| crystal | space group | case | functional | volume [Å³/atom] |
|---|---|---|---|---|
| cubic TiTaCr₄ intermetallic | F4̄3m | -2% biaxial strain in the (110) plane | SCAN+rVV10 | 12.9 |
| tetragonal Sr₄Sc₄In₃Ga intermetallic | I4mm | - | HSE06 | 31.7 |